[B2GP-PLYP-D3(BJ)//ωB97X-D3(BJ)] gaseous ReO2Cl, name: chlorodioxorhenium (remark: not checked against measurements): adiabatic ionization potential = 9.72 eV, vertical electron affinity EA_v = 2.01 eV, adiabatic electron affinity = 2.29 eV, anion VDE = 2.56 eV
[RPBE//rev-vdW-DF2] N adatom on Mo(110) precovered with 10.7 F atoms per nm², slab area 1.12 × 10⁻¹⁴ cm² per cell (remark: the same calculation in rev-vdW-DF2 missed its lab check on clean surfaces; the layer rearranges into a higher form than its reference, and a lower one may exist; the layer has a lower arrangement that the search missed): formation energy w.r.t. NH₃(g) + H₂(g) = -0.32 eV, shift in adsorption energy vs. the clean surface (positive if weaker) = 0.26 eV
[ωB97M-V/SMD//B3LYP-D4] HF₂⁻ attack on cluster-modeled low-k organosilicate (Si(CH₃)₃-OSiH₃) in water with Si-O bond rupture, microsolvated by 3 extra waters, 1 mol/L etchant, associative route (remark: this method missed its lab check; the change with temperature is unreliable): ΔG‡ at 80 °C (maximum rise in G from the reactants or any prior minimum) = 90.7 kJ mol⁻¹, log10 of the Eyring rate constant per bond (s⁻¹) at 80 °C and 1 M etchant = -0.6
[DFT (r2SCAN)] diamond (C), interstitial Hf diffusion, path: the lowest for long-range travel, charge 0 (remark: a rival form or path lies close; this method missed its lab check): diffusion barrier at -1.5% volume change under isotropic (hydrostatic) strain = 3.455 eV, diffusion barrier at +1.5% volume change under isotropic (hydrostatic) strain = 3.330 eV, minimum hopping barrier among orientations at ε_biaxial = -2% in the (001) plane = 4.045 eV, minimum hopping barrier among orientations at ε_biaxial = +2% in the (001) plane = 3.472 eV, migration energy at -1% strain under uniaxial stress along [110], most favorable orientation = 3.412 eV, migration energy at +1% strain under uniaxial stress along [110], most favorable orientation = 3.086 eV
[HSE06-D3(BJ)//r2SCAN+rVV10] OH-terminated amorphous HfO₂ (6.7 OH nm⁻²), reaction Hf(NMe2)4 → HfC8H24N4(H)* (in which the surface's O-H bond parts, with what it took from the surface in brackets; Hf(NMe2)4 = tetrakis(dimethylamido)hafnium) at a full inhibitor layer of hexanethiol (bound by HexSH + OH* → C6H13S* + H2O; 4.2 per nm²), 1.19 nm² of surface per supercell (remark: not checked against measurements; one patch of a glass that a learned potential made): apparent activation energy relative to the separated reactants = 1.11 eV, activation barrier from the adsorbed state = 1.84 eV, shift of the transition-state energy by the inhibitor, inhibited less uninhibited surface, each at its best site = 3.58 eV
[DFT (r2SCAN)] amorphous InGaZnO4 of low density (4.75 g/cm³), Zn atom (bonded to 4 O; 2.51 Å from the defect) at interstitial H (charge +1; as a hydroxyl; nearest metals Zn at 2.5 Å, In at 2.6 Å, Ga at 2.6 Å, Zn at 2.6 Å and Zn at 2.8 Å) (remark: not checked against measurements; a learned potential made the glass; includes a lasting rearrangement of the glass; without the cell's charged background, about 0.2 eV higher per unit of positive charge; with the core hole its sign may differ): initial-state Zn 1s binding energy relative to the average for zinc in the defect-free film = 0.46 eV, ΔEB(Zn 1s, initial state) with respect to the same site in the defect-free cell = 0.04 eV
[RPBE] one Al adatom on H-terminated Ru(0001) with H in every fcc hollow (remark: the same calculation in r2SCAN+rVV10 missed its lab check on barriers): activation energy for adatom hopping along the easiest direction = 0.208 eV
[optB88-vdW on rev-vdW-DF2 geometries] W(110) (clean surface), ordered monolayer of the carboxylic acid C11H5F17O2 (R-COOH → RCOO* + ½ H2, R = 1H,1H,2H,2H-perfluorodecyl) (remark: this kind of calculation missed its lab check; at one density or more, a carboxylate has bent over, and binds through its carbon too): surface density that minimises the energy per adsorbed molecule (2.36, 2.83 and 3.54 compared) = 2.83 molecules/nm²
[LAK on r2SCAN geometries] amorphous In-Ga-Zn oxide (In:Ga:Zn = 4:2:3), In atom (neighbours O at 2.02, 2.06, 2.07 and 2.19 Å; nearest metal In at 3.14 Å; 4.83 Å from the defect) at an O vacancy (charge +1; the missing O was bonded to 1 In, 1 Ga and 1 Zn; nearest metals In at 1.5 Å, Zn at 2.1 Å, Zn at 2.8 Å, Ga at 3.2 Å and Ga at 3.4 Å) (remark: a learned potential made the glass; this form is never the stable one in HSE06): s contribution to the local spin moment in the PAW sphere = 0.004 electrons, p spin population ρp inside the atom's PAW sphere = 0.003 electrons, d-orbital spin population in the atom's PAW sphere = 0.001 electrons
[ωB97M-V//ωB97X-D3(BJ)] reaction SiCl₂(NCO)(g) + e⁻ → SiCl(NCO)(g) + Cl⁻(g) (remark: not checked against measurements): thermodynamic threshold (T = 0 K) = -0.84 eV
[transition-state theory on HSE06-D3(BJ)//r2SCAN+rVV10] amorphous Al2O3 with 7.2 OH per nm², carrying the product of O-H* + RuO4 → O-RuO3(OH)*, reaction RuO3(OH)* + H2 → (RuO3(OH)·H2)* (with its H-H bond parted), 1.11 nm² supercell, gas pressure 10 Pa (remark: not checked against measurements; one patch of a glass that a learned potential made; the slab has a lower form): log10 of the rate constant of the reverse reaction in s⁻¹ at 250 °C = -28.0, log10 of the reactive sticking probability at 250 °C = -2.7
[r2SCAN on HSE06 geometries] wurtzite ZnO (space group P63mc), Cu on Zn's site next to a vacancy of Zn, charge 0, spin 3/2, about C1 symmetry, nucleus: O with 3 Zn at 2.00 to 2.01 Å, 3.89 Å from the atom with the most spin (remark: another electronic state than HSE06's; sensitive to the k-mesh; in a test radical the isotropic part was over 25% off the all-electron value): isotropic ¹⁷O hyperfine constant A_iso = -23.1 MHz, ¹⁷O anisotropic HFCC A_aniso (A∥ = A_iso + 2A_aniso) = -27.9 MHz
[DD-PBE0 on HSE06 geometries] hexagonal GaN, point defect Ge_N, charge +1, spin 1, about C3v symmetry, nucleus: Ga with 4 N at 1.94 to 1.96 Å, 3.75 Å from the atom with the most spin, mean of 3 alike: ⁶⁹Ga quadrupole coupling constant = -4.00 MHz, net spin within the atom's Voronoi cell = -0.002 electrons
[RPBE on rescaled r2SCAN geometries] Al₃Sc (space group Pm-3m), freestanding 1.18 nm (111) film, 5 monolayers, 300 K, transport along [10-1] (remark: not checked against measurements): ballistic conductance per unit width for a Fermi level shift of -0.2 eV = 6.78 G₀/nm, ballistic conductance per unit width for a Fermi level shift of -0.1 eV = 5.11 G₀/nm, ballistic conductance per unit width for a Fermi level shift of +0.1 eV = 5.81 G₀/nm, ballistic conductance per unit width for a Fermi level shift of +0.2 eV = 6.50 G₀/nm
[LAK on r2SCAN geometries] GaAs (F-43m) with S on 3.12% of the As sites (6.9×10²⁰ cm⁻³), periodic array of neutral dopants, at the undoped r2SCAN lattice, no spin-orbit coupling (remark: the same calculation in HSE06 missed its lab check): computed doping-induced band gap change between the host-like band edges = -0.121 eV
[LAK on r2SCAN geometries] amorphous Ga-Zn oxide (Ga:Zn = 1:2), O atom (bonded to 2 Ga and 2 Zn at 1.84 to 2.42 Å), defect-free, quenched sample 1 (remark: such values missed their lab check; a learned potential made the glass): C_Q(¹⁷O) = 4.42 MHz
[DFT (r2SCAN)] Cu (space group Fm-3m), Cu-site Pb at the (111) ESF (remark: not checked against measurements): segregation energy at the site closest to the fault plane (negative = bound) = -0.089 eV
[DFT (r2SCAN)] amorphous phase of In-Ga-Zn-O with 2:1:2 cation stoichiometry, O atom (bonded to 1 In and 2 Zn; 3.34 Å from the defect) at an O vacancy (charge 0; the missing O was bonded to 1 In, 1 Ga and 1 Zn; nearest metals Ga at 1.5 Å, Zn at 1.6 Å, In at 2.2 Å, Zn at 3.3 Å and Zn at 3.4 Å) (remark: not checked against measurements; a learned potential made the glass; with the core hole its sign may differ): initial-state O 1s binding energy relative to the average for oxygen in the defect-free film = -0.39 eV, ΔEB(O 1s, initial state) with respect to the same site in the defect-free cell = -0.04 eV
[scalar-relativistic r2SCAN] two-atom system of uncharged As and In in free space, putative electronic ground state: energy separation of the two lowest-lying electronic configurations found at an internuclear distance of 0.4 Å = 0.82 eV, energy separation of the two lowest-lying electronic configurations found at an internuclear distance of 0.45 Å = 0.38 eV, energy separation of the two lowest-lying electronic configurations found at an internuclear distance of 0.5 Å = 0.28 eV, energy separation of the two lowest-lying electronic configurations found at an internuclear distance of 0.6 Å = 0.56 eV, energy separation of the two lowest-lying electronic configurations found at an internuclear distance of 0.7 Å = 0.11 eV, energy separation of the two lowest-lying electronic configurations found at an internuclear distance of 1.8 Å = 0.74 eV
[RPBE] Ir(111)/bcc Ta(110) CSL heterointerface containing Al, 1 solute per 0.77 nm², 6:5 surface unit cell match, twist angle 19.5°, Ta strain 0.8% and -1.3% (remark: not checked against measurements; an idealized interface, with no sites tried inside the Ta): ΔE_seg for the most stable segregation site, bulk Ir substitutional reference (negative = attractive) = -0.05 eV
[PBEsol ΔSCF on r2SCAN geometries] β-Ga2O3 (space group C2/m), Al on Ga's site next to interstitial Ga, charge +1, on the Ga site with 4 O at 1.84 to 1.87 Å, atom: Al with 4 O at 1.72 to 1.83 Å and 1 Ga at 2.60 Å, part of the defect (remark: such values missed their lab check, which had only other elements): Al 2p BE shift referenced to the aluminum-on-gallium defect with charge 0 = 0.09 eV
[LDA on r2SCAN+rVV10 geometries] a free-standing (110) film of 6 cation layers cut from rutile (P42/mnm) TiO2, bare (remark: not checked against measurements; these methods wrongly put other TiO2 phases below rutile): total energy minus that of the bulk rutile (P42/mnm) phase = 160.5 meV per cation
[LAK on r2SCAN geometries] amorphous InZnO_x (In/Zn = 5/1), Zn atom (neighbours O at 1.98, 1.99, 2.09, 2.10 and 2.11 Å; nearest metal Zn at 2.86 Å; 4.25 Å from the defect) at an O vacancy holding two H (charge +1; as two H on metals; the missing O was bonded to 3 In; nearest metals In at 2.1 Å, In at 2.1 Å, In at 2.2 Å, Zn at 3.3 Å and Zn at 3.4 Å) (remark: a learned potential made the glass; the structure isn't a minimum in HSE06; the isotropic part lacks core polarization; this form is never the stable one in HSE06): ⁶⁷Zn isotropic hyperfine parameter A_iso = -23.1 MHz, ⁶⁷Zn hyperfine coupling Axx (smallest-magnitude principal value) = -18.4 MHz, intermediate-magnitude principal value of the ⁶⁷Zn hyperfine tensor = -20.0 MHz, largest-magnitude principal component of the zinc-67 hyperfine interaction = -30.8 MHz
[RPBE] As_Si at the (110) twin boundary of MnP-type NiSi, 0.68 nm² per solute atom (remark: not checked against measurements; the fracture surfaces are metastable): Rice-Wang strengthening energy per solute atom (positive = strengthening, negative = embrittling), solute in its most stable site on either fracture surface = -1.19 eV
[DFT (r2SCAN)] Pca2₁ ZrO₂ with 6.25% Y on cation sites, compensated by vacancies on 1.56% of O sites, (001) film, εxx = εyy = 0%, single SQS cell (Zr₃₀Y₂O₆₃) (remark: not checked against measurements): unit-cell dimension a = 5.296 Å, lattice constant b = 5.088 Å, unit-cell parameter c = 5.126 Å
[HSE06 + Boltzmann transport with a constant mean free path] LaMgGa (space group P-62m), at the r2SCAN equilibrium geometry (remark: the same calculation in r2SCAN missed its lab check; its Fermi surface is small, so slight doping could change this greatly; so anisotropic that a polycrystal's value can lie far from the mean): 295 K Hall concentration (unsigned, from the mean Hall coefficient) = 0.192 ×10²² cm⁻³, μ_Hall/ℓ (T = 295 K, MFP ℓ in nm) = 1.75 cm² V⁻¹ s⁻¹
[DFT (r2SCAN)] Σ43 (335)[1-10] symmetric tilt grain boundary in rock-salt TiC (remark: not checked against measurements): Griffith work of fracture to the crystal's plain, relaxed surfaces = 7.45 J/m^2, ideal brittle fracture energy of the perfect lattice on the GB planes = 9.54 J/m^2
[ωB97X-D3(BJ)] gaseous Ge(NMe2)3, name: tris(dimethylamido)germanium: center-to-ligand Ge-N separation = 1.852 Å, N-Ge-N bond angle = 106 °
[RPBE//r2SCAN+rVV10] AlN(10-10) surface terminated by one NH₂ per top-layer Al and one H per top-layer N, reaction N-H* + N-AlMeCl* → (N)2AlCl* + CH4 (later ligand exchange; following N-H* + AlMe2Cl → N-AlMeCl* + CH4; the grafted Al is bonded to one N and one NH2 of the surface), slab model with a 0.93 nm² lateral cell (remark: not checked against measurements; may be largely strain): overall reaction energy, products separated = -0.06 eV, surface reaction energy excluding product desorption = 0.04 eV, energy needed to release the adsorbed product into the gas phase = -0.10 eV
[CCSD(T)//ωB97X-D3(BJ)] gas-phase dissociative ionization e⁻ + Te(OH)(OMe) → Te(OH) + OCH3⁺ (rearranged) + 2 e⁻ (remark: not checked against measurements): thermodynamic threshold (T = 0 K) = 9.59 eV
[r2SCAN+rVV10] polar o-ZrO₂ co-doped on the cation sublattice with Ba (6.25%) and W (6.25%), relaxed lattice parameters and positions (zero stress), one Zr₂₈Ba₂W₂O₆₄ SQS, no configurational averaging: effective coordination number of Ba = 7.1, mean bond length at Ba sites = 2.520 Å, effective coordination number of Zr = 6.4, mean bond length at Zr sites = 2.140 Å, effective coordination number of W = 5.5, mean bond length at W sites = 1.926 Å
[LC-ωPBE] an As dangling bond (backed by one Al, one Ga and one In) near the interface of Al2O3 on As-terminated In0.5Ga0.5As(001), 1.1 Å into the In0.5Ga0.5As from interface 1, the upper As-terminated (001) face of In0.5Ga0.5As against Al2O3, total charge 0, reaction: among the atoms of As• + HF, a step that breaks F-H and forms As-H (remark: one path at one site in one model; a more direct path may be much lower; not checked against measurements): forward barrier height = 0.01 eV, Ea,rev = 0.96 eV